{"formula": "hawleyite (cadmium sulfide)", "case": "tellurium replacing sulfur (TeS)", "xc": "r2SCAN with HSE06 band edges", "highest stable charge q [e]": 1, "lowest stable charge state [e]": 0.00}
{"formula": "Ni2Si", "sg": "Pnma", "case": "Re migration by the vacancy mechanism, on Ni's site, paired with a vacancy of Ni, axes b < a < c", "xc": "DFT (r2SCAN)", "remark": "not checked against measurements", "binding energy of the solute–vacancy pair (positive values mean binding) [eV]": 0.13}
{"formula": "dissociation of adsorbed SiI₃CH₃ into adsorbed SiI₂CH₃ and I on Si/Ti-terminated C54 TiSi₂(131) (a < b < c setting)", "xc": "harmonic transition-state theory on rev-vdW-DF2", "remark": "this method missed its lab check on barriers; an adsorbate has partly split; it probably has a faster way to split; further bonds break past the saddle", "base-10 logarithm of the forward reaction rate constant in s⁻¹ at 200 °C": 12.2, "base-10 logarithm of the forward reaction rate constant in s⁻¹ at 300 °C": 12.3, "base-10 logarithm of the forward reaction rate constant in s⁻¹ at 400 °C": 12.3}
{"formula": "wurtzite AlN", "sg": "P63mc", "case": "Ge on Al's site next to Mg on Al's site, charge +1, spin 1/2, about Cs symmetry, nucleus: Al with 4 N at 1.87 to 1.91 Å, 1.91 Å from the atom with the most spin, mean of 2 alike", "xc": "r2SCAN on HSE06 geometries", "remark": "the isotropic part lacks core polarization", "isotropic component of the aluminum-27 hyperfine interaction [MHz]": -22.2, "²⁷Al dipolar hyperfine coupling b (A∥ = a_iso + 2b) [MHz]": 0.65}
{"formula": "F-containing O vacancy near the Al₂O₃ interface with the 4H-SiC(0001) face", "case": "d = 0.8 Å into a-Al₂O₃ from interface 1, 4H-SiC(0001) Si face / a-Al₂O₃", "xc": "HISS", "remark": "one site in one model; a lower structure may be missing; not checked against measurements", "energy gained on binding a free F atom with the Fermi level at the top of the 4H-SiC valence band [eV]": 5.29}
{"formula": "atomic S on the Rh(100) surface", "case": "1.7 S atoms/nm², most stable site", "xc": "RPBE on rescaled rev-vdW-DF2 geometries", "remark": "the same calculation in rev-vdW-DF2 missed its lab check on pure metals", "energy of adsorption per S atom from H₂S gas with release of H₂ gas (negative for an exothermic process) [eV]": -2.35}
{"formula": "interstitial C near the SiO₂/4H-SiC interfaces on both polar faces (model 3)", "case": "5.0 Å from the C-face 4H-SiC (0001̄) interface (interface 2) into the amorphous SiO₂, (1 O + 1 Si) bonded at q = +2, (1 O + 2 Si) bonded at q = -2", "xc": "DFT (r2SCAN)", "remark": "one site in one model; includes a wider rearrangement of the stack; the defect moves or rebonds away from this site; the same calculation in HSE06 missed its lab check", "Hubbard U of the defect level, U_eff, with q = -1 as the middle charge state [eV]": 0.94}
{"formula": "gaseous P(iPr)3", "case": "name: triisopropylphosphine", "xc": "r2SCAN-D4//ωB97X-D3(BJ)", "remark": "this method's mean absolute error is over its lab check's limit", "ionisation energy (vertical) [eV]": 7.65}
{"formula": "amorphous ZrF4", "case": "reaction Zr* + 4 F* + SiH4(g) → Zr vacancy + ZrHF3(g) + SiH3F(g) at a top Zr atom (originally bonded to 6 F), 1.39 nm² cell", "xc": "HSE06-D3(BJ)//r2SCAN+rVV10", "remark": "r2SCAN+rVV10 missed its lab check on which materials etch; one site of one small amorphous model", "energy change of the overall reaction per etched atom [eV]": 3.80}
{"formula": "zincite (zinc oxide)", "case": "boron replacing oxygen (BO), 1×10²⁰ cm⁻³ defects in the +3 charge state, B displaced on relaxation into an interstitial–vacancy-like pair, without phonon–carrier scattering", "xc": "r2SCAN + T-matrix and Boltzmann transport", "remark": "this method missed its lab check on dopants that give free carriers; the defect's scattering is probably a little low; the longest shear waves are probably too slow", "mean phonon-defect scattering rate τ⁻¹ at 0.5 THz from the force-constant perturbation VK alone [ns⁻¹]": 0.42, "mean phonon-defect scattering rate τ⁻¹ at 1 THz from the force-constant perturbation VK alone [ns⁻¹]": 5.7}
{"formula": "P21/c Hf₀.₅Zr₀.₅O₂ with 6.25% of the cations replaced by Al and 3.12% by W", "case": "σ = 0, single SQS configuration, Zr₁₅Hf₁₄Al₂WO₆₄", "xc": "r2SCAN+rVV10", "remark": "not checked against measurements", "energy above the polar orthorhombic phase (Pca2_1) [meV per formula unit]": -32.7}
{"formula": "GaN(0001)–Al₂SiO₅ interface structure", "case": "N atom (bonded to 1 Si at 1.79 Å and 3 Ga at 1.98 to 2.03 Å; bonded to the added Si; 1.5 Å into the GaN from the interface at the Ga face (0001) of GaN) at a Ga dangling bond (backed by three N) with Si in place of the Ga (charge +1; spin moment 1 μB; 1.0 Å into the GaN from the interface at the Ga face (0001) of GaN) in a stack", "xc": "PBEsol ΔSCF on HSE06 geometries", "remark": "atoms' shifts narrowly missed their lab check; one small model of the interface", "N 1s chemical shift due to initial-state effects, relative to the same atom in the defect-free system [eV]": 1.09, "final-state component of the N 1s CLS vs. the same atom in the defect-free cell [eV]": -0.05}
{"formula": "single N adatom on clean MgO(100)", "xc": "DFT (PBEsol)", "remark": "not checked against measurements", "adatom binding energy relative to the free atom (negative = bound) [eV]": -1.491}
{"formula": "InGaZnO₄ (IGZO)", "sg": "P2/m", "case": "hafnium–vacancy defect pair (HfIn–VGa), ordered cation arrangement, at the In site with 6 O nearest neighbours, mean distance 2.19 Å, net magnetization 3 μB in charge state +3 and 2 μB in charge state +2", "xc": "DFT (r2SCAN)", "remark": "the same atoms are lower as another defect; the spin is unsure; one charge would lose its carrier to a band; from an extrapolated curve; such values missed their lab check", "ΔE_rel at q = +2, initial geometry q = +3 [eV]": 0.53}
{"formula": "amorphous In-Ga-Zn oxide (In:Ga:Zn = 10:1:1)", "case": "In atom (bonded to 5 O; 2.55 Å from the defect) (the lower in shift of 2 such) at interstitial H (charge +1; as a hydroxyl; nearest metals In at 2.5 Å, In at 2.6 Å, In at 2.6 Å, In at 2.7 Å and In at 3.2 Å)", "xc": "DFT (r2SCAN)", "remark": "not checked against measurements; a learned potential made the glass; without the cell's charged background, about 0.2 eV higher per unit of positive charge; with the core hole its sign may differ", "ΔEB(In 1s, initial state) with respect to the pristine-film In average [eV]": 0.31, "initial-state ΔBE(In 1s) vs. the same atom without the defect [eV]": 0.23}
{"formula": "Ge dangling bond with two Ge back bonds and one O back bond near the Ge(001)/Al₂O₃ interface after Cl addition", "case": "0.2 Å inside the Ge from interface 2, where its bottom (001) surface meets Al₂O₃", "xc": "DFT (r2SCAN)", "remark": "one site in one model; the site was built around H, so may be tight; a lower structure may be missing; not checked against measurements", "passivation energy relative to Cl₂ molecules (negative if exothermic) with the Fermi level at Ge midgap [eV]": -0.56, "passivation reaction energy ΔEr (products minus reactants, HCl source, 1/2 H₂ by-product, EF at mid-gap of Ge) [eV]": 0.40}
{"formula": "clean CoSi₂(111) with the surface stacking sequence Si/Co/Si", "case": "I atom (in HfI3; bonded to Hf) of reacted HfI4 (split into HfI3 (on Co and Si) and I (on Co and Si)), coverage 0.91 × 10¹⁴ cm⁻²", "xc": "r2SCAN on r2SCAN+rVV10 geometries", "remark": "other products may be lower", "ground-state QTAIM charge of I [e]": -0.49, "QTAIM charge of I in the presence of the core hole, including the hole's charge [e]": 0.04, "Bader electrons gained by the adsorbate upon core-hole creation (overestimates the charge transfer)": 0.72}
{"formula": "ordered Ga₀.₈₇₅Al₀.₁₂₅As", "sg": "F4̄3m", "case": "magnesium replacing gallium (MgGa), site 24g of an ordered alloy, 4 As neighbours, ⟨d⟩ = 2.46 Å", "xc": "DFT (r2SCAN)", "Bader charge of the Mg atom in charge state -1 [e]": 1.59}
{"formula": "ferroelectric orthorhombic hafnium oxide", "case": "aluminum–vacancy defect pair (AlHf–VO), charge 0, spin 1/2, on the O site with 4 Hf at a mean 2.18 Å, about C1 symmetry, nucleus: O with 4 Hf at 2.12 to 2.32 Å, 4.12 Å from the atom with the most spin", "xc": "r2SCAN on HSE06 geometries", "remark": "the electron may be partly the host's own; the sign means little, as η is near 1", "CQ(¹⁷O) [MHz]": -1.15}
{"formula": "NbN (niobium nitride)", "sg": "P6̄m2", "case": "gold diffusing by the vacancy mechanism, occupying the N lattice site, associated with a missing N atom", "xc": "DFT (r2SCAN)", "remark": "this method missed its lab check", "diffusion activation energy at constant vacancy concentration [eV]": 2.71}
{"formula": "zinc-blende ZnSe", "case": "aluminum–nitrogen defect pair (AlZn–NSe), charge 0, C3v symmetry, local vibrational mode: the 2nd highest of 4, 2-fold degenerate", "xc": "RPBE at r2SCAN's lattice", "harmonic vibrational frequency (64-site supercell, single k-point) [cm-1]": 477}
{"formula": "reaction of H₃PO₄ with GeCl(OH)₂–OGeH₃ (model compound for GeO₂) that cleaves the Ge–O linkage in aqueous solution", "case": "plus 3 explicit H2O, etchant conc. 1 M, proceeding associatively", "xc": "PBE0-D3(BJ)/SMD//B3LYP-D4", "remark": "this method missed its lab check", "Gibbs free energy of the first intermediate (adduct) relative to the separated reactants at 25 °C [kJ mol⁻¹]": 0.7}
{"formula": "hydroxylated α-cristobalite SiO₂(101) (single silanols, 4.9 OH/nm²)", "case": "surface O atom (bonded to H and Si, and to Mn of the adsorbate; level with the adsorbate-free surface's top heavy atom) beside the adsorbed product of the step O-Mn(EtCp)* + H2S → O-Mn(SH)* + EtCpH (earlier: Mn(EtCp)2 binds at O-H and loses EtCp as EtCpH), coverage 0.61 × 10¹⁴ cm⁻²", "xc": "r2SCAN ΔSCF on r2SCAN+rVV10 geometries", "remark": "its lab check passed, but had no case like this; the product may have lower forms", "O 1s core ionization energy (relative to the vacuum level of the surface with no adsorbate, calibrated using one experimental peak) [eV]": 539.09, "O 1s binding energy shift relative to the substrate peak [eV]": 1.12, "O 1s core-level shift excluding final-state screening, relative to the same line of the substrate [eV]": 0.80, "final-state component of the O 1s CLS (referenced to the substrate line) [eV]": 0.32}
{"formula": "wurtzite gallium nitride", "sg": "P6₃mc", "case": "iron–phosphorus defect pair (FeGa–PN), charge +1, spin 2, about C3v symmetry, nucleus: Fe with 3 N at 1.91 Å and 1 P at 2.22 Å, part of the defect and with the most spin", "xc": "hybrid DFT (HSE06)", "remark": "may be spin-contaminated", "spin density integrated over the atom's Voronoi cell [electrons]": 3.656, "PAW-sphere s spin population of the atom [electrons]": 0.024, "p-projected spin magnetization within the atom's PAW sphere [electrons]": 0.062, "Nd↑ − Nd↓ in the atom's PAW sphere [electrons]": 3.505}